r²SCAN gives Y3GaC (space group Pm-3m, No. 221) (r2SCAN-optimized geometry) (remark: its Fermi surface is small, so slight doping could change this greatly) a mean Fermi velocity of 2.53 ×10⁵ m/s.
RPBE-D3//r²SCAN+rVV10 predicts that ZnCl2 adsorbed on hydroxylated β-Ga2O3(010), with 5.8 terminal OH and 5.8 bridging OH per nm² (coverage 0.73 per nm², intact) (remark: not checked against measurements; partly dissociated, with a bond stretched by over 18%) has an adsorption energy (negative if bound) of -1.57 eV.
RPBE ΔSCF on r²SCAN+rVV10 geometries predicts that a surface Si atom (bonded to H, 4 Ni and Si; 0.2 Å above the adsorbate-free surface's top heavy atom) beside reacted PH3 (split into PH2 (on Si) and H (on Si)) on bare NiSi(010), in the setting Pnma, whose b is the shortest axis (coverage 0.89 per nm²) (remark: its lab check passed, but had no case like this; the thin slab distorts; the surface is metastable, as it has a lower form; other products may be lower) has a core-level Si 2p3/2 binding energy (from the Fermi level, calibrated to one measured line) of 99.28 eV and a core-level Si 2p3/2 binding-energy shift (relative to the substrate's own line) of -0.40 eV.
HSE gives TiRh3 (space group Pm-3m) (r2SCAN structure) a mean Fermi velocity of 6.82 ×10⁵ m/s.
scalar-relativistic r²SCAN predicts that the Kr + Ru system (two neutral atoms in free space) (lowest state found, V(r)/(Z_1Z_2e²/4πε_0r)) (remark: not checked against measurements) has a screening function (1.4 Å apart) of 0.00203, a screening function (1.5 Å apart) of 0.00144, a screening function (1.6 Å apart) of 0.00102, a screening function (1.8 Å apart) of 0.000489, a screening function (2 Å apart) of 0.000237 and a screening function (2.2 Å apart) of 0.000133.
RPBE on rescaled r²SCAN geometries predicts that I trapped at a vacancy in Cu (space group Fm-3m, No. 225) (vacancy creation plus I insertion from an I2 gas reservoir, I–Cu coordination number 12) (remark: not checked against measurements) has a solution energy (without zero-point energy) of 2.83 eV and a solution energy (with zero-point energy from r2SCAN) of 2.85 eV.
Experimentally, SiC (4H, P63mc) has a defect level above the valence band of 650 meV (for B, acceptor, cubic site) and a defect level above the valence band of 300 meV, or 0.3 eV (for B, acceptor, shallowest level). HSE predicts that B on Si's site in 4H-SiC (space group P63mc) (on the 2b site with 4 C neighbours at a mean 1.89 Å) (remark: may be too deep; the host's gap may be too narrow; not checked against measurements) has a transition level above valence band (0/-1) of 0.32 eV and a transition level below conduction band (0/-1) of 2.82 eV.
PBEsol on HSE06 geometries gives a vacancy of Si next to interstitial H in diamond cubic Si (space group Fd-3m) (charge -1, spin 1, about C3v symmetry, nucleus: Si with 4 Si at 2.36 Å, 3.95 Å from the atom with the most spin, mean of 3 alike) (remark: the ground state is unsure; the isotropic part lacks core polarization) an isotropic ²⁹Si hyperfine coupling a of -9.59 MHz and an axial ²⁹Si hyperfine coupling b (A∥ = a + 2b) of -1.51 MHz.
HSE06 on r²SCAN geometries gives an O atom (bonded to 1 In, 1 Ga and 2 Zn; 2.94 Å from the defect) at an O vacancy holding two H (charge +2; as one H on metal and a hydroxyl; the missing O was bonded to 3 In; nearest metals In at 2.0 Å, In at 2.2 Å, In at 2.2 Å, Ga at 3.0 Å and Zn at 3.1 Å) in amorphous oxide with a metal composition of In:Ga:Zn = 4:2:3 (remark: such values missed their lab check; a learned potential made the glass) a quadrupole coupling C_Q of ¹⁷O of 3.27 MHz.
optB88-vdW//rev-vdW-DF2 predicts that the reaction Mo(C6H6)(CO)3* + O* → Mo(cyclo[CCHCHCHCHCH])(CO)3* + OH* on Mo(110) (remark: this method puts whole depositions too far uphill) has a reaction energy (each species adsorbed separately) of 0.99 eV.
r²SCAN gives an In atom (neighbours O at 1.98, 2.08, 2.10 and 2.10 Å; nearest metal Ga at 3.16 Å; 2.65 Å from the defect) at an O vacancy (charge +1; the missing O was bonded to 2 In and 2 Ga; nearest metals In at 2.0 Å, Ga at 2.1 Å, Ga at 2.3 Å, In at 2.6 Å and Zn at 2.9 Å) in a-InGaZnO4 (remark: a learned potential made the glass; it may ionize in a larger cell; this form is never the stable one in HSE06) a net s spin on the atom (in its PAW sphere) of 0.006 electrons, a net p spin on the atom (in its PAW sphere) of 0.002 electrons and a net d spin on the atom (in its PAW sphere) of 0.001 electrons.
r²SCAN+rVV10 gives bis(cyclopentadienyl)dimethylhafnium adsorbed on a full inhibitor layer of acetylacetone (enol) (bound by Hacac + NH2* → C5H7O2* + NH3; 3.4 per nm²), less one molecule per cell, on a-Si3N4 with an areal density of 4.3 per nm² for NH2 and 4.3 per nm² for NH (slab cell with a surface area of 1.16 nm²) (remark: one patch of a glass that a learned potential made; the slab has a lower form) a shortest distance from the molecule's H to an inhibitor's H of 2.15 Å, a height of the precursor's Hf above the undisturbed layer's top heavy atom of 1.6 Å and a net Bader charge of the adsorbed molecule of 0.01 e.